DFT results

crystal	space group	system	method	remark	electron affinity [eV]
TiNbO4	#51	(100) surface, 3.9 Å film	HSE06	doubtful	3.6
CdGa2GeO6	#15	(001) surface, 5.2 Å film	r2SCAN	-	4.9
SnSSe	-	sheet	MS0	doubtful: the cell isn't fully relaxed	5.1
VTe2H	#160	2D slab, 1 layer	HISS	-	3.7
NiBi2F8	-	Hf substituting for Bi in a sheet, 1 in 6	r2SCAN	not the ground state	4.2
HfZrS2Se2	#12	2D slab, 5 layers	HSE06+D3(BJ)	-	5.1
AgAlO2	P63/mmc	(10-10) surface, 10.0 Å film	SG4	-	3.9
Rb2LiCrI6	-	film with its surfaces parallel to the (10-10) planes, about 14 Å thick (on the ordered crystal's own axes)	HSE06	-	3.7
CsNdS2	#166	(11-20) surface, 4.2 Å film	HLE17	-	5.1
Fr2TaOCl5	I4mm	(100) surface, 14.2 Å film	SOGGA	-	3.8
BeTlBr3	#12	(001) surface, 5.4 Å film	LDA	-	3.1
Sr2SbSnP	#11	(010) surface, 17.6 Å film	optB88-vdW	-	3.6